Calculated properties

| crystal | symmetry | experimental value | functional | remark | net moment [μB per atom] |
|---|---|---|---|---|---|
| FeV2O4 | I41/amd | FeV2O4 (spinel, Fd-3m): saturation moment per atom = 0.279 μB | r2SCAN meta-GGA | - | 1.1 |
| Li2Ta3Os2Al | Pn-3m | - | DFT (PBE) | - | 0.0 |
| GaCsSe2 | I-4m2, No. 119 | - | r2SCAN+rVV10 | - | 0.0 |
| Fe3Mn3SiAs2 | P-62m, No. 189 | - | r2SCAN meta-GGA | - | 1.6 |
| ZrP2S6 | P42/m | - | DFT (PBE) | - | 0.0 |
| TcAgCs2Br6 | Fm-3m, No. 225 | - | r2SCAN meta-GGA | - | 0.4 |
| LuOF | R-3m, No. 166 | - | HSE06+D3 | - | 0.0 |
| ReNiP | Pnma | - | r2SCAN meta-GGA | - | 0.0 |
| AgNb2C | P63/mmc, No. 194 | - | r2SCAN meta-GGA | - | 0.0 |
| SnMnTiSb | P3m1, No. 156 | - | r2SCAN+rVV10 | - | 1.0 |
| Ti3Mn2LiO8 | R-3m, No. 166 | - | r2SCAN meta-GGA | the magnetic order is undecided | 0.6 |
| Rh2CsAs2 | I4/mmm, No. 139 | - | r2SCAN meta-GGA | - | 0.0 |